First-principles data

r2SCAN predicts that orthorhombic MgRhGe [Pnma, No. 62] has a reflectivity at 450 nm of 48 %, a reflectivity at 550 nm of 51 %, a reflectivity at 633 nm of 56 % and a reflectivity at 650 nm of 58 %.
r2SCAN predicts that cubic GdPb₃ [Pm3̄m, No. 221] has a reflectivity at 450 nm of 67 %, a reflectivity at 550 nm of 69 %, a reflectivity at 633 nm of 73 % and a reflectivity at 650 nm of 74 %.
r2SCAN predicts that Ca3Pd2Al9 [Immm] has a reflectivity at 450 nm of 57 %, a reflectivity at 550 nm of 57 %, a reflectivity at 633 nm of 60 % and a reflectivity at 650 nm of 60 %.
r2SCAN gives Ni4SnAs3 [Imm2] a reflectivity at 450 nm of 40 %, a reflectivity at 550 nm of 55 %, a reflectivity at 633 nm of 62 % and a reflectivity at 650 nm of 63 %.
r2SCAN gives Pd7AuGa2 [I4/mmm] a reflectivity at 450 nm of 51 %, a reflectivity at 550 nm of 55 %, a reflectivity at 633 nm of 58 % and a reflectivity at 650 nm of 58 %.
r2SCAN gives monoclinic La₂Ru₂Zn₂C [C2/m, No. 12] a reflectivity at 450 nm of 53 %, a reflectivity at 550 nm of 53 %, a reflectivity at 633 nm of 53 % and a reflectivity at 650 nm of 53 %.
r2SCAN predicts that MoPt2GeSi2 [Pmc21] has a reflectivity at 450 nm of 46 %, a reflectivity at 550 nm of 44 %, a reflectivity at 633 nm of 47 % and a reflectivity at 650 nm of 48 %.
r2SCAN gives tetragonal ErTiGe [P4/nmm, No. 129] a reflectivity at 450 nm of 54 %, a reflectivity at 550 nm of 47 %, a reflectivity at 633 nm of 46 % and a reflectivity at 650 nm of 44 %.
r2SCAN predicts that orthorhombic CuAu₆Zn₅ [Cmmm, No. 65] has a reflectivity at 450 nm of 58 %, a reflectivity at 550 nm of 62 %, a reflectivity at 633 nm of 85 % and a reflectivity at 650 nm of 87 %.
r2SCAN gives HfTaMn [I4mm] a reflectivity at 450 nm of 61 %, a reflectivity at 550 nm of 53 %, a reflectivity at 633 nm of 56 % and a reflectivity at 650 nm of 56 %.
r2SCAN+rVV10 gives La3SnN2 [Pmmn] a reflectivity at 450 nm of 37 %, a reflectivity at 550 nm of 37 %, a reflectivity at 633 nm of 38 % and a reflectivity at 650 nm of 37 %.
r2SCAN gives hexagonal Pd₂SbTe [P6̄m2, No. 187] a reflectivity at 450 nm of 62 %, a reflectivity at 550 nm of 65 %, a reflectivity at 633 nm of 70 % and a reflectivity at 650 nm of 70 %.
r2SCAN predicts that tetragonal La₂Ni₂In [P4/mbm, No. 127] has a reflectivity at 450 nm of 56 %, a reflectivity at 550 nm of 57 %, a reflectivity at 633 nm of 57 % and a reflectivity at 650 nm of 58 %.
r2SCAN gives orthorhombic YScHf [Cmcm, No. 63] a reflectivity at 450 nm of 56 %, a reflectivity at 550 nm of 53 %, a reflectivity at 633 nm of 54 % and a reflectivity at 650 nm of 53 %.
r2SCAN predicts that orthorhombic Mg₈Pd₂In₃ [Cmmm, No. 65] has a reflectivity at 450 nm of 70 %, a reflectivity at 550 nm of 73 %, a reflectivity at 633 nm of 76 % and a reflectivity at 650 nm of 75 %.
r2SCAN gives tetragonal Ca₂MgAuN [P4/mmm, No. 123] a reflectivity at 450 nm of 25 %, a reflectivity at 550 nm of 20 %, a reflectivity at 633 nm of 19 % and a reflectivity at 650 nm of 24 %.
r2SCAN gives hexagonal GaNbS₂ [P6̄m2, No. 187] a reflectivity at 450 nm of 42 %, a reflectivity at 550 nm of 41 %, a reflectivity at 633 nm of 30 % and a reflectivity at 650 nm of 31 %.
r2SCAN gives Pd3Sb [I4/mmm] a reflectivity at 450 nm of 60 %, a reflectivity at 550 nm of 65 %, a reflectivity at 633 nm of 66 % and a reflectivity at 650 nm of 66 %.
r2SCAN gives Ir3Zn [I4/mmm] a reflectivity at 450 nm of 64 %, a reflectivity at 550 nm of 66 %, a reflectivity at 633 nm of 67 % and a reflectivity at 650 nm of 67 %.
r2SCAN gives TaMnIrPt [Pmmm] a reflectivity at 450 nm of 60 %, a reflectivity at 550 nm of 56 %, a reflectivity at 633 nm of 53 % and a reflectivity at 650 nm of 53 %.
r2SCAN gives monoclinic Ta₂Nb₂In [C2/m, No. 12] a reflectivity at 450 nm of 53 %, a reflectivity at 550 nm of 56 %, a reflectivity at 633 nm of 58 % and a reflectivity at 650 nm of 58 %.
r2SCAN gives tetragonal Zr₄ZnSi [P4/mcc, No. 124] a reflectivity at 450 nm of 49 %, a reflectivity at 550 nm of 54 %, a reflectivity at 633 nm of 57 % and a reflectivity at 650 nm of 58 %.
r2SCAN gives orthorhombic Ti₄CP₂ [Pbam, No. 55] a reflectivity at 450 nm of 39 %, a reflectivity at 550 nm of 41 %, a reflectivity at 633 nm of 43 % and a reflectivity at 650 nm of 44 %.
r2SCAN predicts that BaMg3In2 [C2/m] has a reflectivity at 450 nm of 63 %, a reflectivity at 550 nm of 57 %, a reflectivity at 633 nm of 59 % and a reflectivity at 650 nm of 59 %.
r2SCAN gives NiCuAl [Pnma] a reflectivity at 450 nm of 45 %, a reflectivity at 550 nm of 59 %, a reflectivity at 633 nm of 60 % and a reflectivity at 650 nm of 60 %.
r2SCAN gives rhombohedral Y₄Rh₂Ag [R3̄m, No. 166] a reflectivity at 450 nm of 39 %, a reflectivity at 550 nm of 42 %, a reflectivity at 633 nm of 56 % and a reflectivity at 650 nm of 58 %.
r2SCAN predicts that orthorhombic Sr₂NiPt [Amm2, No. 38] has a reflectivity at 450 nm of 43 %, a reflectivity at 550 nm of 41 %, a reflectivity at 633 nm of 42 % and a reflectivity at 650 nm of 42 %.
r2SCAN gives tetragonal SrCu₂ [I4₁/amd, No. 141] a reflectivity at 450 nm of 53 %, a reflectivity at 550 nm of 58 %, a reflectivity at 633 nm of 56 % and a reflectivity at 650 nm of 55 %.